Task: estimate the r2SCAN+rVV10 result for a single nickel atom on the (111) face of gold.
Answer: shortest distance to an Au atom at the transition state of the lowest-barrier hop 2.44 Å, vertical distance above the clean surface's outermost atom at the saddle of the minimum-barrier hop 1.70 Å, net atomic charge from Bader analysis at the saddle of the easiest hop 0.41 e and absolute Hirshfeld spin moment of the adatom at the saddle point of the easiest hop 1.12 μ_B